Simulation summary

[optB88-vdW//rev-vdW-DF2] the reaction Ir(cod)(Cp)* + H* → Ir(cod)* + CpH* on Ir(211), cod: 1,5-cyclooctadiene (remark: the same calculation in rev-vdW-DF2 missed its lab check; the path may rise further; only an estimate, as no saddle converged): reaction barrier referenced to the separately adsorbed reactants = 1.12 eV
[optB88-vdW//rev-vdW-DF2] elementary step cyclo[C(CC)CCC(CH2)CHCH]* + O* -> cyclo[C(CC)CCC(CH)CHCH]* + OH* on the Ru(10-15) surface (remark: the same calculation in rev-vdW-DF2 missed its lab check): reaction barrier referenced to the separately adsorbed reactants = 2.15 eV
[r2SCAN+rVV10//rev-vdW-DF2] elementary step CNC(CH3)NC* + O* → CNC(CH2)NC* + OH* on Rh(111) (remark: the same calculation in rev-vdW-DF2 missed its lab check; the slab's lower magnetic state isn't used): reaction barrier referenced to the separately adsorbed reactants = 1.56 eV
[RPBE//rev-vdW-DF2] the reaction Mo(EtCp)* + O* → Mo(cyclo[C(CHCH3)CHCHCHCH])* + OH* on Mo(110) (remark: the barrier may be too low, as DFT didn't follow the whole path): reaction barrier referenced to the separately adsorbed reactants = 1.44 eV